Crystal  Case  Functional  Remark  Result
amorphous SiO2 with 4.1×10¹⁴ OH/cm²  reaction PH3 → PH2* + H* (with the H going to the surface's O, opening one of the surface's Si-O bonds), surface cell area 1.45 nm²  optB88-vdW//r²SCAN+rVV10  r2SCAN+rVV10 missed its lab check on barriers; one patch of a glass that a learned potential made; the slab has a lower form  activation barrier (from the adsorbed state) 2.44 eV; transition-state energy (relative to the separated reactants) 1.88 eV
Cu2O(100) slab with 5.6 bridge-bonded OH per nm² (native Cu oxide model)  reaction C2H5O* + H2 → EtOH + H* at a full inhibitor layer of ethanol (bound by EtOH + OH* → C2H5O* + H2O; 5.6 per nm²), surface cell area 1.43 nm²  rev-vdW-DF2//r²SCAN+rVV10  r2SCAN+rVV10 missed its lab check on layers' densities and losses  activation barrier (from the adsorbed state) 1.20 eV; transition-state energy (relative to the separated reactants) 1.16 eV; reaction energy (from the separated reactants to the separated products) 0.25 eV